r²SCAN ΔSCF run on amorphous InGaZnO4 of low density (5.24 g/cm³), Zn atom (neighbours O at 1.90, 1.98, 1.99 and 2.20 Å; nearest metal Zn at 3.06 Å; 2.6 Å from the defect) at interstitial H (charge +1; as a hydroxyl; nearest metals Zn at 2.6 Å, In at 2.6 Å, In at 2.7 Å, Zn at 2.9 Å and Zn at 3.1 Å) (remark: not checked against measurements; a learned potential made the glass; without the cell's charged background, about 0.2 eV higher per unit of positive charge) finished: Zn 2p core-level shift (CLS) from the mean Zn binding energy in the pristine film = 0.33 eV